Calculated properties

| Formula | Symmetry | Theory | Result |
|---|---|---|---|
| Al5 Fe6 Ti1 | C2/m | r2SCAN | intraband plasma frequency 1.85 eV; vF,rms 1.68 ×10⁵ m/s; ρλ 27.6 ×10⁻¹⁶ Ω m²; minimum plasma frequency 1.61 eV; ħω_p (max) 1.97 eV; ρ0λ along the best axis 22.4 ×10⁻¹⁶ Ω m² |
| Heusler Co2NbGa | - | r2SCAN | intraband plasma frequency 3.07 eV; vF,rms 4.88 ×10⁵ m/s; ρλ 25.7 ×10⁻¹⁶ Ω m²; transport spin polarization 100 % |
| ordered In0.8Ga0.2Sn | Cmmm | r2SCAN | intraband plasma frequency 8.80 eV; vF,rms 12.7 ×10⁵ m/s; ρλ 8.44 ×10⁻¹⁶ Ω m²; minimum plasma frequency 7.79 eV; ħω_p (max) 9.31 eV; ρ0λ along the best axis 7.60 ×10⁻¹⁶ Ω m² |
| Fe1 La4 | Fdd2 | r2SCAN | intraband plasma frequency 1.73 eV; vF,rms 2.21 ×10⁵ m/s; ρλ 39.0 ×10⁻¹⁶ Ω m²; minimum plasma frequency 1.66 eV; ħω_p (max) 1.82 eV; ρ0λ along the best axis 35.6 ×10⁻¹⁶ Ω m² |
| Rh3 Ru1 | P4/mmm | r2SCAN | intraband plasma frequency 8.92 eV; vF,rms 5.91 ×10⁵ m/s; ρλ 3.90 ×10⁻¹⁶ Ω m²; minimum plasma frequency 8.45 eV; ħω_p (max) 9.14 eV; ρ0λ along the best axis 3.65 ×10⁻¹⁶ Ω m² |
| Co6 La1 Si6 | P6/mmm | r2SCAN | intraband plasma frequency 3.55 eV; vF,rms 4.38 ×10⁵ m/s; ρλ 18.1 ×10⁻¹⁶ Ω m²; minimum plasma frequency 1.86 eV; ħω_p (max) 5.57 eV; ρ0λ along the best axis 7.62 ×10⁻¹⁶ Ω m² |
| ordered Hf0.5Zr0.5RhCuIn | P-4m2 | r2SCAN | intraband plasma frequency 4.07 eV; vF,rms 4.21 ×10⁵ m/s; ρλ 12.8 ×10⁻¹⁶ Ω m²; minimum plasma frequency 4.05 eV; ħω_p (max) 4.11 eV; ρ0λ along the best axis 12.8 ×10⁻¹⁶ Ω m² |
| Ca2Ag12Al5 | R-3m | r2SCAN | intraband plasma frequency 4.06 eV; vF,rms 7.08 ×10⁵ m/s; ρλ 22.5 ×10⁻¹⁶ Ω m²; minimum plasma frequency 3.93 eV; ħω_p (max) 4.31 eV; ρ0λ along the best axis 21.0 ×10⁻¹⁶ Ω m² |
| Pd6 Si1 | Cmcm | r2SCAN | intraband plasma frequency 3.51 eV; vF,rms 4.01 ×10⁵ m/s; ρλ 16.8 ×10⁻¹⁶ Ω m²; minimum plasma frequency 3.05 eV; ħω_p (max) 3.99 eV; ρ0λ along the best axis 12.9 ×10⁻¹⁶ Ω m² |
| Cu1 Ni1 | P4/nmm | r2SCAN | intraband plasma frequency 6.39 eV; vF,rms 5.30 ×10⁵ m/s; ρλ 7.96 ×10⁻¹⁶ Ω m²; minimum plasma frequency 6.24 eV; ħω_p (max) 6.46 eV; ρ0λ along the best axis 7.48 ×10⁻¹⁶ Ω m² |
| Ag1 As1 Rh1 Sr1 | P4/nmm | r2SCAN | intraband plasma frequency 4.11 eV; vF,rms 6.79 ×10⁵ m/s; ρλ 22.1 ×10⁻¹⁶ Ω m²; minimum plasma frequency 2.43 eV; ħω_p (max) 4.73 eV; ρ0λ along the best axis 17.3 ×10⁻¹⁶ Ω m² |
| Ba2N | P-3m1 | r2SCAN+rVV10 | intraband plasma frequency 2.17 eV; vF,rms 3.12 ×10⁵ m/s; ρλ 36.9 ×10⁻¹⁶ Ω m²; minimum plasma frequency 0.94 eV; ħω_p (max) 2.57 eV; ρ0λ along the best axis 27.7 ×10⁻¹⁶ Ω m² |
| VGa12Al6 | R-3 | r2SCAN | intraband plasma frequency 4.31 eV; vF,rms 7.02 ×10⁵ m/s; ρλ 19.6 ×10⁻¹⁶ Ω m²; minimum plasma frequency 4.28 eV; ħω_p (max) 4.36 eV; ρ0λ along the best axis 19.2 ×10⁻¹⁶ Ω m² |
| ordered Mg0.2Zn0.8Ag | P4/mmm | r2SCAN | intraband plasma frequency 8.41 eV; vF,rms 13.5 ×10⁵ m/s; ρλ 9.63 ×10⁻¹⁶ Ω m²; minimum plasma frequency 7.68 eV; ħω_p (max) 8.75 eV; ρ0λ along the best axis 8.86 ×10⁻¹⁶ Ω m² |
| Ag1 Y3 | Pnma | r2SCAN | intraband plasma frequency 1.22 eV; vF,rms 1.73 ×10⁵ m/s; ρλ 61.1 ×10⁻¹⁶ Ω m²; minimum plasma frequency 1.20 eV; ħω_p (max) 1.26 eV; ρ0λ along the best axis 56.7 ×10⁻¹⁶ Ω m² |
| Hf3 Pt3 Zr2 | P6_3/mcm | r2SCAN | intraband plasma frequency 2.55 eV; vF,rms 2.72 ×10⁵ m/s; ρλ 24.2 ×10⁻¹⁶ Ω m²; minimum plasma frequency 1.61 eV; ħω_p (max) 3.78 eV; ρ0λ along the best axis 12.7 ×10⁻¹⁶ Ω m² |
| Al3 Ga2 Hf3 Ni1 | P-62m | r2SCAN | intraband plasma frequency 3.39 eV; vF,rms 3.41 ×10⁵ m/s; ρλ 15.9 ×10⁻¹⁶ Ω m²; minimum plasma frequency 2.67 eV; ħω_p (max) 3.69 eV; ρ0λ along the best axis 13.6 ×10⁻¹⁶ Ω m² |
| Ga12 Pt6 Sr1 | R-3m | r2SCAN | intraband plasma frequency 2.02 eV; vF,rms 4.12 ×10⁵ m/s; ρλ 54.1 ×10⁻¹⁶ Ω m²; minimum plasma frequency 1.95 eV; ħω_p (max) 2.05 eV; ρ0λ along the best axis 52.6 ×10⁻¹⁶ Ω m² |
| MgNiBN | P4/nmm | r2SCAN | intraband plasma frequency 2.33 eV; vF,rms 3.98 ×10⁵ m/s; ρλ 41.7 ×10⁻¹⁶ Ω m²; minimum plasma frequency 0.66 eV; ħω_p (max) 2.81 eV; ρ0λ along the best axis 29.0 ×10⁻¹⁶ Ω m² |
| Cr2 Ni9 Sb1 | P4/mmm | r2SCAN | intraband plasma frequency 2.57 eV; vF,rms 1.88 ×10⁵ m/s; ρλ 15.6 ×10⁻¹⁶ Ω m²; minimum plasma frequency 1.99 eV; ħω_p (max) 2.82 eV; ρ0λ along the best axis 12.9 ×10⁻¹⁶ Ω m² |
| La2 Mg16 Sn1 | R3m | r2SCAN | intraband plasma frequency 2.73 eV; vF,rms 4.67 ×10⁵ m/s; ρλ 32.9 ×10⁻¹⁶ Ω m²; minimum plasma frequency 2.67 eV; ħω_p (max) 2.83 eV; ρ0λ along the best axis 30.3 ×10⁻¹⁶ Ω m² |
| Ni3 Ti4 V1 | P4/mmm | r2SCAN | intraband plasma frequency 3.08 eV; vF,rms 2.16 ×10⁵ m/s; ρλ 12.3 ×10⁻¹⁶ Ω m²; minimum plasma frequency 3.02 eV; ħω_p (max) 3.20 eV; ρ0λ along the best axis 10.7 ×10⁻¹⁶ Ω m² |
| Al3 Ga6 Zn2 | R-3m | r2SCAN | intraband plasma frequency 9.15 eV; vF,rms 12.4 ×10⁵ m/s; ρλ 7.77 ×10⁻¹⁶ Ω m²; minimum plasma frequency 7.35 eV; ħω_p (max) 9.93 eV; ρ0λ along the best axis 6.75 ×10⁻¹⁶ Ω m² |
| Fe13 Si3 | Pm-3m | r2SCAN | intraband plasma frequency 4.41 eV; vF,rms 3.51 ×10⁵ m/s; ρλ 11.9 ×10⁻¹⁶ Ω m²; transport spin polarization 73 % |